Computed values

With HSE06, we obtain for Si-site vanadium in zircon (ZrSiO4) (remark: a charge may not be stable; the carriers may be the host's own; this method missed its lab check) a minimum stable charge q_min of -2 e.

Calculations on Br(O) in cubic Sc2O3 [Ia-3] with HSE06 (remark: a further charge may be stable; this method missed its lab check) yield a minimum stable charge q_min of -1 e.

Calculations on Mg(Mo) in 3R-MoS2 with DD-RSH-CAM (remark: a lower state may be missing) yield a minimum stable charge q_min of -2 e.

With DD-RSH-CAM, we obtain for P(Y) in rhombohedral YOF a minimum stable charge q_min of -2 e.

Calculations on Pd(Ga) in GaAlSb2 [P-4m2] (alloy with ordered site occupancies) with r2SCAN+rVV10 with HSE06 band edges (remark: a charge may not be stable; a further charge may be stable) yield a minimum stable charge q_min of -2 e.

With DD-RSH-CAM, we obtain for Ni(i) in Al7BN8 [Cm] (alloy with ordered site occupancies) (remark: a lower state may be missing; the carriers may be the host's own; a charge may not be stable; this method missed its lab check) a minimum stable charge q_min of -2 e.